Calculated properties

According to r2SCAN+rVV10, FeAuTe2 [I-42d] has a shear modulus of 12 GPa and a Young's modulus of 34 GPa.
According to r2SCAN+U, potassium cuprate(III) [Fd-3m] has a computed least direct gap of 0.65 eV.
According to r2SCAN+U+rVV10, CdI2-type nickel dioxide has a formation energy of -0.67 eV/atom.
According to r2SCAN+rVV10, RuPS3 [C2/m] has a net magnetic moment of 0.00 μB/atom.
At the r²SCAN level, In2SiO5 [P21/c] shows a volume of 11.6 Å³/atom.
According to r2SCAN+rVV10, TiBi2 [I4/mcm] has a bulk modulus of 76 GPa.
At the PBE0 level, Ca2CoO4 [Fddd] shows a computed least direct gap of 3.67 eV, a density of 3.44 g/cm³ and an energy above competing phases of 53 meV/atom.
According to r²SCAN, perovskite SrIrO3 has a formation energy of -1.79 eV/atom.
According to r²SCAN, MoMnCo2B2 [P21/m] has a formation energy of -0.31 eV/atom.
At the r²SCAN level, Ba4TaV3O12 [Immm] (remark: the magnetic order is undecided) shows a net magnetic moment of 0.00 μB/atom.
According to r²SCAN, SrYSnSb3 [P3m1] has a volume of 32.4 Å³/atom.
At the r2SCAN+U level, Mg3V7Si5O20 [C2/m] shows a shear modulus of 113 GPa and a Young's modulus of 286 GPa.
According to r2SCAN+rVV10, MoAgSbS [R3m] has a formation energy of -0.20 eV/atom.
At the r²SCAN level, TiNb2O6 [P321] shows a largest atomic moment of 0.57 μB, a magnetisation of 0.23 T and a size of the spin polarisation at Fermi level of 98 %.
At the r²SCAN level, W4Zn3 [C2/m] shows a net magnetic moment of 0.00 μB/atom.
According to r2SCANh, YCoHfN3 [C2/m] has a computed least direct gap of 0.68 eV and a density of 8.88 g/cm³.
At the r²SCAN level, Ca4TiO2S4 [I4/mmm] (spin-unpolarized) shows a volume of 18.6 Å³/atom.
At the HSE06 level, HgBH3Te [P31] shows a computed band gap of 3.10 eV.
At the r2SCAN+U level, cerium sesquioxide [P-3m1] shows a largest atomic moment of 0.92 μB, a magnetisation of 0.00 T and a lead of parallel spins over the best other order of -2 meV per magnetic atom.
At the r2SCAN+U level, BaFe4O7 [Pmmn] shows a formation energy of -1.94 eV/atom.
At the r²SCAN level, Zn3MnFe8S16 [P-421c] shows a density of 3.45 g/cm³, an energy above competing phases of 54 meV/atom and a cohesive energy of 3.92 eV/atom.
At the r²SCAN level, YMo5 [Cmcm] shows a density of 8.54 g/cm³, an energy above competing phases of 93 meV/atom, a cohesive energy of 5.29 eV/atom and a states at Fermi level of 0.68 per eV per atom.
According to r²SCAN, Ga2TeF4 [P21/c] has a density of 4.49 g/cm³, an energy above competing phases of 56 meV/atom and a cohesive energy of 3.89 eV/atom.
At the r2SCAN+U level, Be4Al5V3O16 [Pmn21] shows a volume of 8.7 Å³/atom.